Relaxed structures from a DFT study of RhF6 adsorbed on Si-terminated MnP-type RhSi(011) (axes b < a < c) precovered with 3.8 N(CH3)2 per nm²

They can include metastable forms and reference structures, such as a clean host or a free molecule. Learned potentials proposed many of the starting structures, and made any amorphous part.

A slab (C12F6H36N6Rh49Si48), relaxed in rev-vdW-DF2 with the first 48 atoms held:
157
Lattice="13.2151 0 0 -5.5688 11.9845 0 0 0 25" pbc="T T F"
Si 12.645 1.027 6
Si 5.431 1.414 6
Si 7.949 4.023 6
Si 0.735 4.41 6
Si 3.253 7.019 6
Si 9.255 7.406 6
Si -1.443 10.016 6
Si 4.559 10.403 6
Rh 10.353 0.718 6.726
Rh 1.421 2.201 6.726
Rh 5.657 3.714 6.726
Rh 9.94 5.197 6.726
Rh 0.961 6.71 6.726
Rh 5.244 8.194 6.726
Rh -3.735 9.707 6.726
Rh 0.548 11.19 6.726
Rh 3.475 0.243 6.992
Rh 7.711 1.756 6.992
Rh -1.221 3.239 6.992
Rh 3.015 4.752 6.992
Rh 7.298 6.235 6.992
Rh -1.681 7.748 6.992
Rh 2.602 9.231 6.992
Rh 6.838 10.744 6.992
Si 3.701 2.543 7.718
Si 9.702 2.93 7.718
Si -0.995 5.539 7.718
Si 5.006 5.926 7.718
Si 7.524 8.535 7.718
Si 0.31 8.922 7.718
Si 2.828 11.531 7.718
Si -4.386 11.918 7.718
Si 0.161 2.173 8.795
Si 6.162 2.559 8.795
Si 8.68 5.169 8.795
Si 1.466 5.556 8.795
Si 3.984 8.165 8.795
Si -3.23 8.552 8.795
Si -0.712 11.161 8.795
Si 5.289 11.548 8.795
Rh 6.848 0.35 9.521
Rh 11.084 1.863 9.521
Rh 2.152 3.346 9.521
Rh 6.388 4.859 9.521
Rh -2.544 6.343 9.521
Rh 1.692 7.856 9.521
Rh 5.975 9.339 9.521
Rh -3.004 10.852 9.521
Rh 4.239 1.399 9.72
Rh 8.433 2.933 9.716
Rh -0.448 4.396 9.743
Rh 3.74 5.929 9.715
Rh 8.06 7.389 9.714
Rh -0.956 8.929 9.703
Rh 3.37 10.386 9.722
Rh 7.562 11.928 9.716
Si 9.104 0.724 10.479
Si 1.942 1.079 10.477
Si 4.419 3.717 10.477
Si 10.463 4.062 10.479
Si -0.262 6.708 10.465
Si 5.765 7.075 10.472
Si 8.229 9.718 10.463
Si 1.078 10.074 10.469
Si 5.674 0.438 11.734
Si 11.65 0.825 11.715
Si 0.96 3.406 11.721
Si 6.952 3.81 11.732
Si 9.457 6.416 11.698
Si 2.27 6.813 11.698
Si 4.788 9.423 11.728
Si -2.444 9.813 11.684
Rh -1.689 7.581 12.143
Rh 3.317 0.176 12.193
Rh 7.715 1.583 12.222
Rh -1.387 3.172 12.229
Rh 3.02 4.57 12.191
Rh 7.128 6.159 12.194
Rh 2.427 9.176 12.214
Rh 6.849 10.574 12.214
Rh 0.702 1.138 12.442
Rh 4.992 2.611 12.434
Rh 9.228 4.147 12.446
Rh 4.514 7.141 12.423
Rh 8.818 8.595 12.395
Rh -0.185 10.155 12.412
Rh 4.137 11.625 12.436
Rh 0.306 5.611 12.454
Si -1.986 5.361 13.198
Si 0.473 7.979 13.156
Si 9.89 1.946 13.314
Si 2.711 2.291 13.327
Si 5.197 4.956 13.29
Si 6.554 8.3 13.282
Si -4.158 10.9 13.284
Si 1.875 11.304 13.329
F 0.873 5.115 14.583
H -2.219 9.235 14.655
F 0.445 7.888 14.84
H 11.252 0.061 14.948
F -2.025 5.658 14.859
H 4.672 9.663 14.935
N 10.281 1.925 15.005
H 7.215 3.882 14.957
N 5.348 4.839 15.014
N 6.372 8.424 15.005
N -3.754 10.658 14.959
H 7.165 1.499 15.086
H 4.713 1.778 15.062
N 2.677 2.312 15.059
N 1.834 11.394 15.062
H 9.512 3.861 15.323
H 3.409 5.643 15.32
H 8.062 7.205 15.347
H 0.658 2.862 15.352
H 2.215 9.339 15.386
H 0.458 0.171 15.54
C -2.686 9.805 15.47
C 10.888 0.797 15.682
C 6.526 4.328 15.689
C 5.34 9.196 15.673
C 7.203 0.65 15.785
C 3.873 1.896 15.765
C 1.587 2.745 15.923
C 9.961 3.034 15.894
C 4.332 5.429 15.878
C 7.352 7.838 15.904
C 1.922 10.236 15.944
Rh -0.169 6.15 15.962
H -1.904 10.412 15.964
C -4.47 11.384 15.99
H 7.07 5.119 16.233
H -3.059 9.079 16.212
H 3.721 0.924 16.275
H 11.734 1.143 16.301
H 4.687 6.372 16.331
H 4.73 8.555 16.334
H 5.785 9.994 16.297
H 10.168 0.29 16.354
H 6.259 0.617 16.361
H 10.866 3.416 16.398
H 6.246 3.552 16.425
H 1.81 3.717 16.391
H 7.93 8.616 16.433
H 0.961 10.031 16.449
H 8.021 0.82 16.508
H 4.158 2.636 16.532
H 8.107 10.71 16.593
H 1.425 2.013 16.732
H 9.233 2.715 16.664
H 4.075 4.746 16.705
H 6.855 7.221 16.673
H 2.682 10.421 16.725
H -3.765 11.871 16.683
F -0.592 4.576 16.937
F 1.45 6.467 16.894
F -1.223 7.259 17.111

A slab (C12F6H36N6Rh49Si48), relaxed in rev-vdW-DF2 with the first 48 atoms held:
157
Lattice="13.2151 0 0 -5.5688 11.9845 0 0 0 25" pbc="T T F"
Si 12.645 1.027 6
Si 5.431 1.414 6
Si 7.949 4.023 6
Si 0.735 4.41 6
Si 3.253 7.019 6
Si 9.255 7.406 6
Si -1.443 10.016 6
Si 4.559 10.403 6
Rh 10.353 0.718 6.726
Rh 1.421 2.201 6.726
Rh 5.657 3.714 6.726
Rh 9.94 5.197 6.726
Rh 0.961 6.71 6.726
Rh 5.244 8.194 6.726
Rh -3.735 9.707 6.726
Rh 0.548 11.19 6.726
Rh 3.475 0.243 6.992
Rh 7.711 1.756 6.992
Rh -1.221 3.239 6.992
Rh 3.015 4.752 6.992
Rh 7.298 6.235 6.992
Rh -1.681 7.748 6.992
Rh 2.602 9.231 6.992
Rh 6.838 10.744 6.992
Si 3.701 2.543 7.718
Si 9.702 2.93 7.718
Si -0.995 5.539 7.718
Si 5.006 5.926 7.718
Si 7.524 8.535 7.718
Si 0.31 8.922 7.718
Si 2.828 11.531 7.718
Si -4.386 11.918 7.718
Si 0.161 2.173 8.795
Si 6.162 2.559 8.795
Si 8.68 5.169 8.795
Si 1.466 5.556 8.795
Si 3.984 8.165 8.795
Si -3.23 8.552 8.795
Si -0.712 11.161 8.795
Si 5.289 11.548 8.795
Rh 6.848 0.35 9.521
Rh 11.084 1.863 9.521
Rh 2.152 3.346 9.521
Rh 6.388 4.859 9.521
Rh -2.544 6.343 9.521
Rh 1.692 7.856 9.521
Rh 5.975 9.339 9.521
Rh -3.004 10.852 9.521
Rh 4.237 1.398 9.722
Rh 8.434 2.933 9.721
Rh -0.446 4.398 9.745
Rh 3.74 5.933 9.716
Rh 8.059 7.388 9.713
Rh -0.957 8.93 9.702
Rh 3.372 10.391 9.726
Rh 7.564 11.929 9.715
Si 9.103 0.722 10.496
Si 1.939 1.078 10.485
Si 4.418 3.72 10.474
Si 10.464 4.065 10.478
Si -0.265 6.713 10.466
Si 5.767 7.075 10.478
Si 8.225 9.718 10.464
Si 1.086 10.067 10.458
Si 5.669 0.441 11.718
Si 11.651 0.828 11.714
Si 0.971 3.402 11.726
Si 6.955 3.818 11.734
Si 9.459 6.426 11.7
Si 2.273 6.821 11.694
Si 4.781 9.434 11.721
Si -2.458 9.808 11.683
Rh 3.313 0.17 12.197
Rh 7.721 1.596 12.235
Rh -1.377 3.178 12.231
Rh 3.022 4.572 12.19
Rh 7.127 6.169 12.21
Rh -1.683 7.588 12.152
Rh 2.43 9.183 12.216
Rh 6.838 10.583 12.209
Rh 4.993 2.61 12.425
Rh 9.231 4.158 12.442
Rh 0.312 5.607 12.444
Rh 4.511 7.143 12.424
Rh 8.803 8.599 12.401
Rh -0.187 10.148 12.386
Rh 0.705 1.138 12.46
Rh 4.122 11.63 12.473
Si -1.98 5.372 13.191
Si 0.492 7.975 13.154
Si 9.92 1.964 13.302
Si 2.731 2.284 13.341
Si 5.2 4.955 13.284
Si 6.529 8.327 13.289
Si -4.167 10.891 13.293
Si 1.812 11.313 13.338
F 0.886 5.057 14.558
H -2.417 9.013 14.682
F 0.581 7.846 14.832
H 4.601 9.829 14.789
H 11.628 0.333 14.924
H 7.154 3.747 14.946
F -2.001 5.67 14.851
H -0.336 10.354 14.911
N 10.414 2.05 14.971
N 5.336 4.792 15.005
N 6.216 8.484 14.995
N -3.771 10.617 14.967
N 1.475 11.427 15.036
H 4.736 1.586 15.069
N 2.739 2.289 15.075
H 9.407 3.876 15.274
H 3.349 5.465 15.302
H 0.745 2.903 15.408
H 8.686 0.664 15.483
H 7.808 7.194 15.489
C -2.973 9.512 15.489
H 0.691 0.31 15.56
C 11.261 1.082 15.641
C 5.165 9.305 15.576
C 6.51 4.261 15.674
C 0.371 10.726 15.671
C 3.913 1.797 15.773
C 9.933 3.104 15.856
C 4.288 5.337 15.861
Rh -0.121 6.122 15.94
C 7.894 0.114 16
C 1.679 2.751 15.962
C 7.046 7.817 15.982
H -3.593 8.748 15.986
C -4.443 11.386 15.995
H 12.117 1.599 16.107
H 7.107 5.045 16.172
H 4.451 8.686 16.152
H -2.255 9.88 16.24
H 3.677 0.862 16.314
H 4.561 6.319 16.284
H 0.714 9.869 16.276
H 5.593 10.06 16.262
H -0.179 11.418 16.333
H 10.712 0.557 16.447
H 6.213 3.529 16.446
H 10.773 3.58 16.388
H 1.934 3.712 16.434
H 4.266 2.531 16.517
H 7.957 10.807 16.472
H 7.303 0.827 16.605
H 9.225 2.691 16.6
H 6.438 7.177 16.644
H 7.561 8.552 16.628
H 4.09 4.661 16.709
H 2.783 11.372 16.698
H 1.511 2.016 16.767
H -3.735 11.674 16.791
F -0.598 4.552 16.902
F 1.499 6.378 16.887
F -1.145 7.263 17.087

A slab (C12F6H36N6Rh49Si48), relaxed in rev-vdW-DF2 with the first 48 atoms held:
157
Lattice="13.2151 0 0 -5.5688 11.9845 0 0 0 25" pbc="T T F"
Si 12.645 1.027 6
Si 5.431 1.414 6
Si 7.949 4.023 6
Si 0.735 4.41 6
Si 3.253 7.019 6
Si 9.255 7.406 6
Si -1.443 10.016 6
Si 4.559 10.403 6
Rh 10.353 0.718 6.726
Rh 1.421 2.201 6.726
Rh 5.657 3.714 6.726
Rh 9.94 5.197 6.726
Rh 0.961 6.71 6.726
Rh 5.244 8.194 6.726
Rh -3.735 9.707 6.726
Rh 0.548 11.19 6.726
Rh 3.475 0.243 6.992
Rh 7.711 1.756 6.992
Rh -1.221 3.239 6.992
Rh 3.015 4.752 6.992
Rh 7.298 6.235 6.992
Rh -1.681 7.748 6.992
Rh 2.602 9.231 6.992
Rh 6.838 10.744 6.992
Si 3.701 2.543 7.718
Si 9.702 2.93 7.718
Si -0.995 5.539 7.718
Si 5.006 5.926 7.718
Si 7.524 8.535 7.718
Si 0.31 8.922 7.718
Si 2.828 11.531 7.718
Si -4.386 11.918 7.718
Si 0.161 2.173 8.795
Si 6.162 2.559 8.795
Si 8.68 5.169 8.795
Si 1.466 5.556 8.795
Si 3.984 8.165 8.795
Si -3.23 8.552 8.795
Si -0.712 11.161 8.795
Si 5.289 11.548 8.795
Rh 6.848 0.35 9.521
Rh 11.084 1.863 9.521
Rh 2.152 3.346 9.521
Rh 6.388 4.859 9.521
Rh -2.544 6.343 9.521
Rh 1.692 7.856 9.521
Rh 5.975 9.339 9.521
Rh -3.004 10.852 9.521
Rh 4.241 1.398 9.713
Rh 8.434 2.942 9.711
Rh -0.457 4.388 9.731
Rh 3.738 5.932 9.718
Rh 8.066 7.39 9.718
Rh -0.958 8.927 9.717
Rh 3.365 10.378 9.716
Rh 7.563 11.924 9.712
Si 9.121 0.729 10.448
Si 1.946 1.08 10.47
Si 4.414 3.719 10.47
Si 10.474 4.071 10.496
Si -0.29 6.714 10.476
Si 5.773 7.069 10.463
Si 8.248 9.71 10.467
Si 1.069 10.061 10.472
Si 5.667 0.45 11.71
Si 11.652 0.827 11.693
Si 0.942 3.421 11.725
Si 6.972 3.823 11.709
Si 9.494 6.415 11.729
Si 2.248 6.806 11.717
Si 4.788 9.405 11.712
Si -2.429 9.812 11.729
Rh 3.326 0.179 12.192
Rh 7.748 1.584 12.169
Rh 3.011 4.572 12.201
Rh 7.135 6.175 12.195
Rh -1.677 7.581 12.214
Rh 2.439 9.157 12.207
Rh 6.851 10.572 12.182
Rh -1.412 3.163 12.268
Rh 0.696 1.141 12.418
Rh 5.013 2.627 12.422
Rh 9.235 4.163 12.433
Rh 0.304 5.63 12.437
Rh 4.51 7.128 12.406
Rh 8.825 8.604 12.421
Rh -0.149 10.156 12.448
Rh 4.135 11.594 12.378
Si 1.887 11.34 13.188
Si 2.725 2.301 13.288
Si 5.203 4.945 13.29
Si -1.951 5.321 13.338
Si 0.493 7.949 13.318
Si 6.538 8.313 13.265
Si -4.182 10.939 13.28
Si 9.937 1.916 13.453
F 10.696 0.953 14.715
F 9.032 2.617 14.804
F 1.859 11.643 14.838
H 0.672 3.462 14.888
H 4.573 9.625 14.894
H -2.11 9.819 14.884
N 2.525 2.467 15.006
H 6.885 3.346 14.955
N 5.46 4.891 15.003
H 1.562 5.918 14.967
H -2.615 7.511 14.964
N 0.84 7.892 15.017
N 6.337 8.47 14.981
N -3.957 10.819 15.001
N -2.1 5.473 15.059
H 4.116 6.482 15.305
H 4.428 1.623 15.39
H 7.862 7.081 15.378
H 0.285 9.899 15.363
H 7.447 11.843 15.384
H 11.531 3.439 15.457
C 1.389 3.109 15.644
C 5.333 9.309 15.623
C -2.727 10.355 15.62
C 6.474 4.078 15.658
C -2.424 6.726 15.712
C 1.252 6.681 15.698
C 3.581 2.079 15.926
C 4.687 5.742 15.887
C 7.375 7.947 15.853
C 0.672 9.03 15.912
C -4.875 11.48 15.917
C -1.953 4.361 15.988
H 7.307 4.703 16.032
H -2.128 11.19 16.026
Rh 8.891 0.846 16.056
H 8.154 8.7 16.066
H 5.765 10.216 16.074
H 1.72 3.973 16.249
H 0.856 2.417 16.32
H 0.436 6.26 16.315
H 9.892 6.605 16.343
H 1.178 0.357 16.407
H 2.1 6.897 16.371
H -1.602 7.063 16.371
H 4.822 8.754 16.429
H 1.627 9.322 16.384
H 3.957 2.952 16.485
H 6.062 3.522 16.515
H 10.33 4.17 16.544
H 3.975 5.149 16.492
H -2.952 9.666 16.456
H 5.343 6.283 16.587
H 3.21 1.351 16.671
H -1.156 4.579 16.724
H -0.05 8.784 16.714
H 8.014 10.791 16.716
H 6.942 7.626 16.816
F 7.288 1.221 17.003
F 3.489 11.171 16.977
F 10.043 1.79 17.22

A slab (C12H36N6Rh48Si48), relaxed in rev-vdW-DF2 with the first 48 atoms held:
150
Lattice="13.2151 0 0 -5.5688 11.9845 0 0 0 25" pbc="T T F"
Si 12.645 1.027 6
Si 5.431 1.414 6
Si 7.949 4.023 6
Si 0.735 4.41 6
Si 3.253 7.019 6
Si 9.255 7.406 6
Si -1.443 10.016 6
Si 4.559 10.403 6
Rh 10.353 0.718 6.726
Rh 1.421 2.201 6.726
Rh 5.657 3.714 6.726
Rh 9.94 5.197 6.726
Rh 0.961 6.71 6.726
Rh 5.244 8.194 6.726
Rh -3.735 9.707 6.726
Rh 0.548 11.19 6.726
Rh 3.475 0.243 6.992
Rh 7.711 1.756 6.992
Rh -1.221 3.239 6.992
Rh 3.015 4.752 6.992
Rh 7.298 6.235 6.992
Rh -1.681 7.748 6.992
Rh 2.602 9.231 6.992
Rh 6.838 10.744 6.992
Si 3.701 2.543 7.718
Si 9.702 2.93 7.718
Si -0.995 5.539 7.718
Si 5.006 5.926 7.718
Si 7.524 8.535 7.718
Si 0.31 8.922 7.718
Si 2.828 11.531 7.718
Si -4.386 11.918 7.718
Si 0.161 2.173 8.795
Si 6.162 2.559 8.795
Si 8.68 5.169 8.795
Si 1.466 5.556 8.795
Si 3.984 8.165 8.795
Si -3.23 8.552 8.795
Si -0.712 11.161 8.795
Si 5.289 11.548 8.795
Rh 6.848 0.35 9.521
Rh 11.084 1.863 9.521
Rh 2.152 3.346 9.521
Rh 6.388 4.859 9.521
Rh -2.544 6.343 9.521
Rh 1.692 7.856 9.521
Rh 5.975 9.339 9.521
Rh -3.004 10.852 9.521
Rh 4.238 1.394 9.709
Rh 8.43 2.927 9.712
Rh -0.46 4.393 9.715
Rh 3.74 5.922 9.709
Rh 8.055 7.387 9.71
Rh -0.955 8.921 9.729
Rh 3.366 10.381 9.723
Rh 7.56 11.919 9.714
Si 10.452 4.068 10.449
Si 9.105 0.72 10.468
Si 1.946 1.08 10.463
Si 4.425 3.709 10.471
Si -0.272 6.7 10.475
Si 5.763 7.072 10.469
Si 8.238 9.708 10.476
Si 1.072 10.082 10.474
Si 5.662 0.421 11.721
Si 11.65 0.799 11.717
Si 0.974 3.426 11.719
Si 6.948 3.801 11.72
Si 9.421 6.434 11.671
Si 2.309 6.776 11.666
Si 4.793 9.405 11.723
Si -2.447 9.806 11.717
Rh 3.311 0.175 12.188
Rh 7.711 1.571 12.21
Rh -1.365 3.158 12.174
Rh 3.031 4.565 12.199
Rh 7.121 6.151 12.191
Rh -1.701 7.556 12.239
Rh 2.437 9.163 12.224
Rh 6.842 10.559 12.211
Rh 0.692 1.133 12.41
Rh 4.998 2.6 12.426
Rh 9.221 4.12 12.44
Rh 4.526 7.131 12.43
Rh 8.815 8.603 12.431
Rh -0.184 10.139 12.435
Rh 4.129 11.608 12.424
Rh 0.322 5.634 12.495
Si -1.993 5.295 13.012
Si 0.541 7.956 13.016
Si 9.886 1.929 13.294
Si 2.711 2.304 13.274
Si 5.207 4.929 13.293
Si 6.544 8.286 13.3
Si -4.175 10.933 13.285
Si 1.864 11.324 13.3
H 0.712 3.52 14.932
H 7.282 3.796 14.878
H 4.509 9.447 14.935
H -2.265 9.487 14.863
H 5.314 11.87 14.948
H 7.042 1.501 15.028
N 10.234 1.881 15.001
N 2.504 2.424 15.003
N 5.438 4.793 15.02
N 6.345 8.423 15.03
N -3.88 10.831 15.002
N 1.705 11.399 15.036
H 4.114 1.132 15.349
H 9.88 3.933 15.298
H 1.858 9.321 15.334
H 0.247 0.328 15.35
H 3.651 5.833 15.406
H 8.212 7.514 15.371
C 1.501 3.25 15.649
C 6.669 4.322 15.625
C -2.791 10.094 15.615
C 7.041 0.661 15.739
C 10.624 0.664 15.682
C 5.244 9.107 15.68
C 3.57 1.942 15.861
C 10.14 3.032 15.875
C 4.55 5.481 15.937
C 7.411 8.026 15.928
C 1.651 10.238 15.904
C -4.67 11.63 15.915
H 7.274 5.153 16.035
H 4.302 2.733 16.109
H 1.925 4.186 16.06
H -2.057 10.781 16.081
H 5.603 9.986 16.247
H 9.819 0.271 16.334
H 6.064 0.642 16.258
H 11.507 0.851 16.322
H 11.101 3.214 16.395
H 5.044 6.357 16.395
H 4.722 8.443 16.396
H 7.853 8.9 16.441
H -3.16 9.413 16.405
H 0.657 10.138 16.385
H 7.816 0.845 16.508
H 1.03 2.697 16.486
H 6.454 3.621 16.455
H 1.544 0.255 16.573
H 9.359 2.887 16.647
H 7.906 11.001 16.567
H 7.038 7.338 16.711
H 2.406 10.321 16.71
H 3.16 1.544 16.807
H 4.231 4.812 16.759
